{"compound": "hcp Ho", "system": "(101̄1) slab, Ho-terminated, with Ho beneath", "method": "r2SCAN", "outward displacement of the outermost Ho atoms relative to the slab centre [Å]": -0.10}
{"compound": "Ca5MgTe6", "space_group": "C2/m", "system": "Nd on Ca's site, site 4g at 0 0.33 0, in the growth that favours it most", "method": "r2SCAN+rVV10 with HSE06 band edges", "formation energy (E_F = E_g/2) [eV]": -0.35}
{"compound": "Tl₃BSe₃", "space_group": "P2₁/m, No. 11", "system": "Seᵢ", "method": "r2SCAN+rVV10 with HSE06 band edges", "(0/2-) CTL above the VBM [eV]": 0.90, "(0/2-) CTL below the CBM [eV]": 0.34}
{"compound": "wurtz-stannite Cu₂CdSiSe₄", "system": "Hᵢ, under the most favorable growth conditions for the defect", "method": "r2SCAN with HSE06 band edges", "defect formation energy of the +1 charge state for E_F at the valence band edge [eV]": 1.06, "defect formation energy of the -1 charge state for E_F at the valence band edge [eV]": 2.62}
{"compound": "C10H6CdN12", "space_group": "I41/amd", "method": "HSE06", "theoretical monolayer bandgap E_g [eV]": 4.97}
{"compound": "half-Heusler ScNiBi", "system": "(111) slab, Bi-terminated, with Ni beneath, from the bulk band edges", "method": "r2SCAN", "ionization potential (IP) [eV]": 4.63}
{"compound": "Sr2FeNbO6", "space_group": "Fm-3m", "system": "(111) surface, ending in half a plane of Fe over SrO3, from the bulk band edges", "method": "HSE06", "electron affinity (EA) [eV]": 1.68}
{"compound": "BaB₂Se₄", "space_group": "Cc, No. 9", "system": "Baᵢ, under the most favorable growth conditions for the defect", "method": "r2SCAN+rVV10 with HSE06 band edges", "remark": "further charges may be stable", "defect formation energy of the +2 charge state for E_F at the valence band edge [eV]": 1.36}
{"compound": "La₆Ir₂Te₃Se", "space_group": "C2/m, No. 12", "system": "(001) slab, terminated by half a plane of Se, with La beneath", "method": "r2SCAN+rVV10", "surface formation energy [J/m²]": 0.98}
{"compound": "Hf3N4", "space_group": "C2/m", "system": "Hf vacancy, site 2a at 0 0 0", "method": "r2SCAN with HSE06 band edges", "(2+/+) CTL above the VBM [eV]": 0.17, "(2+/+) CTL below the CBM [eV]": 1.72}
{"compound": "Ba₂V₂Te₂O₁₁", "space_group": "P2₁/m, No. 11", "system": "(001) slab, O-terminated, with V, 2 O, O, BaO and 2 Te beneath, from the bulk band edges", "method": "r2SCAN", "electron affinity (EA) [eV]": 4.67}
{"compound": "Se2O5", "space_group": "P21/c", "system": "O vacancy, site 4e at 0.21 0.61 0.88, in equilibrium with the phases into which the crystal would decompose", "method": "r2SCAN+rVV10 with HSE06 band edges", "remark": "further charges may be stable; From another starting structure this defect rearranged the whole cell, so a lower form exists, its energies are upper limits, and its levels may be wrong", "formation energy (E_F = E_g/2) [eV]": 0.10}
{"compound": "YScZnGa", "space_group": "F-43m", "system": "(111) surface, ending in half a plane of Zn over Y and, on the other side, ending in half a plane of Zn over Sc", "method": "r2SCAN", "surface energy γ̄ (mean of top and bottom surfaces) [J/m²]": 1.34, "average tensile surface stress (τ_11 + τ_22)/2 [N/m]": 1.5}
{"compound": "Cu₂Hg₀.₅Mn₀.₅SiS₄", "space_group": "Pmn2₁, No. 31", "system": "random-alloy phase", "method": "r2SCAN", "E_f [eV atom⁻¹]": -0.60}
{"compound": "C₁₈H₁₀Cl₈CuF₄N₂S₂", "space_group": "P1̄, No. 2", "system": "(011̄) slab, H-terminated, with Cl beneath, from the bulk band edges", "method": "r2SCAN+rVV10", "ionization potential (IP) [eV]": 5.82}
{"compound": "V₁.₂₅Ru₀.₇₅O₅", "space_group": "Pmmn, No. 59", "system": "random-alloy phase", "method": "r2SCAN+rVV10", "average sphere-integrated spin moment magnitude per Ru atom [Bohr magnetons]": 0.48}
{"compound": "BaGe₂F₆", "space_group": "C2/c, No. 15", "system": "(110) slab, terminated by half a plane of F, with GeF beneath, from the bulk band edges", "method": "r2SCAN", "electron affinity (EA) [eV]": 1.63}
{"compound": "BaZr(BO3)2", "space_group": "R-3", "system": "Zr vacancy", "method": "r2SCAN with HSE06 band edges", "unpaired electron count at charge +3": 1, "unpaired electron count at charge +2": 0.00, "unpaired electron count at charge 0": 0.00, "unpaired electron count at charge -2": 0.00, "unpaired electron count at charge -3": 1, "unpaired electron count at charge -4": 0.00}
{"compound": "BiSe₂", "space_group": "C2/m, No. 12", "system": "(312̄) slab, Se-terminated, with Se, Se and Bi beneath, from the bulk band edges", "method": "r2SCAN+rVV10", "electron affinity (EA) [eV]": 4.20}
{"compound": "MgCrO₄", "space_group": "Cmcm, No. 63", "method": "r2SCAN", "energy above the convex hull [meV atom⁻¹]": 0.0, "E_coh per atom [eV atom⁻¹]": 5.04, "calculated density [g/cc]": 3.22}
{"compound": "thortveitite (Sc₂Si₂O₇)", "space_group": "C2/m, No. 12", "system": "Sc_Si", "method": "r2SCAN with HSE06 band edges", "unpaired electron count at charge +1": 0.00, "unpaired electron count at charge 0": 1, "unpaired electron count at charge -1": 0.00}
{"compound": "MgCdZn₂O₄", "space_group": "I4̄2m, No. 121", "system": "(110) slab, O-terminated, with 2 Zn beneath, from the bulk band edges", "method": "r2SCAN", "electron affinity (EA) [eV]": 5.10}
{"compound": "IrGe₂", "space_group": "C2/m, No. 12", "system": "(001) slab, Ge-terminated, with Ir beneath", "method": "r2SCAN", "half the trace of the surface stress tensor (tensile positive) [N/m]": 2.4}
{"compound": "Al₄C₂SeS", "space_group": "I4̄, No. 82", "system": "(101) slab, terminated by half a plane of Se, with Al beneath, from the bulk band edges", "method": "HSE06", "ionization potential (IP) [eV]": 6.44}